Calculated properties

V atom in place of W in an isolated WS2 monolayer (2H polytype) with both in-plane lattice constants expanded by 4% by dielectric-dependent range-separated hybrid r2SCAN (remark: depends on the cell's size; such values missed their lab check) → (+1/0) level relative to the valence band maximum 0.00 eV, (+1/0) level's depth below the conduction band minimum 1.91 eV, charge-state transition energy E(+1/0) on the absolute vacuum scale -6.17 eV